Computed values

Compound & Symmetry & Case & Functional & Remark & Result \\
\hline
ordered Hf$_{0.5}$Zr$_{0.5}$O$_2$ & Pc & complex formed by substitutional Al on the Hf site and substitutional F on the O site, polar orthorhombic phase, Hf and Zr in alternate (001) planes, charge +1, spin 1/2, on the O site with 2 Hf and 1 Zr at a mean 2.11 Å, about C1 symmetry, nucleus: O with 1 Al at 1.88 Å and 2 Zr at 2.05 to 2.22 Å, 2.65 Å from the atom with the most spin & r²SCAN on HSE06 geometries & a lower, rearranged state exists & net spin within the atom's Voronoi cell 0.048 electrons \\
zinc-blende Si$_{0.5}$Ge$_{0.5}$ & F$\bar{4}$3m & interstitial Co, an ordered alloy, charge 0, spin 3/2, about Td symmetry, nucleus: Co with 4 Si at 2.44 to 2.45 Å and 6 Ge at 2.80 to 2.81 Å, part of the defect and with the most spin & PBEsol on HSE06 geometries & not a gapped ground state in this method & net spin within the atom's Voronoi cell 1.507 electrons \\
monoclinic HfO2 & P21/c & W on Hf's site next to a vacancy of Hf, charge -1, spin 1/2, about C1 symmetry, nucleus: W with 7 O at 1.75 to 2.30 Å, part of the defect, 3.67 Å from the atom with the most spin & r²SCAN on HSE06 geometries & this charge is never the stable one & net spin within the atom's Voronoi cell 0.000 electrons \\
hexagonal La2O3 & P-3m1 & Zr on La's site next to a vacancy of O, charge -2, spin 3/2, on the O site with 4 La at a mean 2.39 Å, about C3v symmetry, nucleus: La with 7 O at 2.36 to 2.79 Å, 3.7 Å from the atom with the most spin & r²SCAN on HSE06 geometries & - & net spin within the atom's Voronoi cell 0.153 electrons \\
rutile SnO2 & P42/mnm & Al on Sn's site next to Ta on Sn's site, charge +1, spin 1/2, about Cs symmetry, nucleus: Sn with 6 O at 2.01 to 2.21 Å, 2.21 Å from the atom with the most spin & r²SCAN on HSE06 geometries & - & net spin within the atom's Voronoi cell -0.006 electrons \\
wurtzite GaN & P63mc & Hg on Ga's site, charge +1, spin 1, about Cs symmetry, nucleus: Hg with 4 N at 2.12 to 2.29 Å, part of the defect, 2.28 Å from the atom with the most spin & HSE06 & - & net spin within the atom's Voronoi cell 0.146 electrons; s-projected spin magnetization within the atom's PAW sphere -0.042 electrons; p-projected spin magnetization within the atom's PAW sphere 0.056 electrons; N$_d$↑ − N$_d$↓ in the atom's PAW sphere 0.134 electrons \\
4H-SiC & - & complex formed by substitutional vanadium on the Si site and the C self-interstitial, 4H polytype, charge +1, spin 1, on the quasi-cubic site of Si, about C3v symmetry, nucleus: V with 5 C at 1.75 to 2.24 Å and 3 Si at 2.58 Å, part of the defect and with the most spin & r²SCAN on HSE06 geometries & the ground state is unsure & net spin within the atom's Voronoi cell 0.849 electrons \\
beta-Si$_3$N$_4$ & - & complex formed by substitutional B on the Si site and substitutional Ti on the Si site, charge 0, spin 1/2, about Cs symmetry, nucleus: Si with 4 N at 1.73 to 1.76 Å, 3.21 Å from the atom with the most spin, mean of 2 alike & DD-PBE0 on HSE06 geometries & - & net spin within the atom's Voronoi cell 0.000 electrons \\
C & Fd-3m & In on C's site, charge 0, spin 1/2, about C3v symmetry, nucleus: C with 4 C at 1.49 to 1.56 Å, 1.49 Å from the atom with the most spin, mean of 3 alike & r²SCAN on HSE06 geometries & - & net spin within the atom's Voronoi cell 0.005 electrons \\
alpha-quartz SiO$_2$ & - & complex formed by substitutional As on the Si site and substitutional Ga on the Si site, charge +1, spin 1/2, about C1 symmetry, nucleus: Si with 4 O at 1.60 to 1.63 Å, 3.85 Å from the atom with the most spin & PBEsol on HSE06 geometries & HSE06, which gave the structure, may spread the hole too far & net spin within the atom's Voronoi cell 0.000 electrons \\
MgO & Fm-3m & Ti on Mg's site, charge +1, spin 1/2, about D4h symmetry, nucleus: Ti with 6 O at 2.01 to 2.09 Å, part of the defect and with the most spin & DD-PBE0 on HSE06 geometries & - & net spin within the atom's Voronoi cell 0.895 electrons \\
tetragonal ZrSiO$_4$ & I4$_1$/amd & complex formed by substitutional F on the O site and substitutional P on the Si site, charge -1, spin 1/2, about C1 symmetry, nucleus: Si with 4 O at 1.60 to 1.63 Å, 3.65 Å from the atom with the most spin & DD-PBE0 on HSE06 geometries & this charge is never the stable one & net spin within the atom's Voronoi cell 0.004 electrons \\
monoclinic ZrO$_2$ & - & complex formed by substitutional Cl on the O site and substitutional Mg on the Zr site, charge -2, spin 1/2, on the O site with 3 Zr at a mean 2.09 Å, about C1 symmetry, nucleus: Zr with 7 O at 2.04 to 2.30 Å, 5.63 Å from the atom with the most spin & r²SCAN on HSE06 geometries & - & net spin within the atom's Voronoi cell 0.009 electrons \\
h-BN & - & complex formed by substitutional C on the B site and substitutional C on the N site, at the measured lattice, charge -1, spin 1/2, about C2v symmetry, nucleus: C with 1 C at 1.40 Å and 2 B at 1.48 Å, part of the defect, 1.4 Å from the atom with the most spin & r²SCAN on HSE06 geometries & - & net spin within the atom's Voronoi cell -0.005 electrons \\
zinc-blende GaAs & F$\bar{4}$3m & complex formed by a Ga-on-As antisite defect and substitutional S on the As site, charge 0, spin 1/2, about C1 symmetry, nucleus: Ga with 3 As at 2.44 to 2.48 Å and 1 Ga at 2.52 Å, 2.52 Å from the atom with the most spin & DD-PBE0 on HSE06 geometries & sensitive to the k-mesh & net spin within the atom's Voronoi cell 0.179 electrons \\
sinoite (Si$_2$N$_2$O) & - & substitutional Bi on the Si site, charge 0, spin 1/2, about C1 symmetry, nucleus: Bi with 1 O at 2.10 Å and 3 N at 2.10 to 2.12 Å, part of the defect, 2.1 Å from the atom with the most spin & PBEsol on HSE06 geometries & - & net spin within the atom's Voronoi cell 0.210 electrons \\